r²SCAN predicts that Au on In's site in ZnInGaO4 (R3m) has a distance from the Au atom to its nearest neighbour, O (charge -1) of 2.21 Å and a displacement of the Au atom from the lattice site (charge -1) of 0.05 Å.